First-principles data

Ta₂Mo₂CN in P3̄m1, (101̄0) face, 13.4 Å film by DFT (PBEsol) → work function φ 3.85 eV
La₃Pt₂NiZnSn₂ in Amm2, (010) face, 6.5 Å film by HSEsol → work function φ 2.41 eV
HgIrCl6 in C2, sheet, 1 layer by BEEF-vdW → work function φ 7.16 eV
kotulskite (palladium monotelluride), (112̄0) face, 6.2 Å film by vdW-DF3-opt1 → work function φ 4.87 eV
PtCu₂Al in F4̄3m, (110) face, 6.3 Å film by r²SCAN+SOC → work function φ 4.90 eV
SrMgPd4Sn2 in R-3m, (11-20) surface, 9.0 Å film by HSE12s → work function φ 3.94 eV
Ag7Al3 in P-1, (100) surface, 7.8 Å film by optB88-vdW → work function φ 4.29 eV
HfRh₂Al₅ in I4/mmm, (100) face, 4.1 Å film by hybrid DFT (HSE06) → work function φ 4.34 eV
MgZrPd₂ in P4/mmm, (110) face, 6.8 Å film by DFT (r2SCAN) → work function φ 3.98 eV
MnZrS₃ in P2₁/m, (100) face, 13.9 Å film by HSE03 (remark: doubtful: this k-mesh is coarse for a metal) → work function φ 5.28 eV
TaFeB₄ in P6/mmm, (112̄0) face, 9.3 Å film by DFT (r2SCAN) (remark: doubtful: the cells may be in different spin or electronic states, so their differences needn't come from the stated change) → work function φ 4.90 eV
AuSn in Pnma, (100) face, 4.3 Å film by TM → work function φ 4.35 eV
Co2Pt3Cu in P4/mmm, (101) surface, 5.2 Å film by DFT (r2SCAN) → work function φ 4.99 eV
Nb₃VTe₈, Sb substituting for Te (Sb_{Te}) (next to 2 Nb and 1 V) in a sheet, 12.5% Sb by DFT (PBEsol) (remark: not the ground state; doubtful) → work function φ 4.53 eV
ZrSnS2Te2, sheet by hybrid DFT (HSE06) (remark: doubtful) → work function φ 5.67 eV
In4S5Br, sheet, middle pair by DFT (PBEsol) (remark: doubtful) → work function φ 4.47 eV
TaRh₂ in I4₁/amd, (001) face, 12.0 Å film by DFT (r2SCAN) → work function φ 4.80 eV
HfGe₂BiO₈ in I4̄m2, (100) face, 3.4 Å film by HSEsol (remark: doubtful) → work function φ 7.57 eV
Rh₂Pt in P3̄m1, (0001) face, 13.2 Å film by DFT (PBEsol) → work function φ 5.35 eV
fluorite-type PtSn₂ in Fm3̄m, (311) face, 7.8 Å film by DFT (PBEsol) → work function φ 4.53 eV
Rh5Pt2 in I4/mmm, (001) surface, 13.4 Å film by SOGGA → work function φ 5.59 eV
TaRhCoZn in F4̄3m, (110) face, 4.2 Å film by optPBE-vdW → work function φ 4.73 eV
ScNi₂Ge₃ in I4/mmm, (001) face, 11.9 Å film by DFT (r2SCAN) → work function φ 5.11 eV
Ru₂GeSi in P2₁, (001) face, 9.5 Å film by DFT (LDA) → work function φ 4.79 eV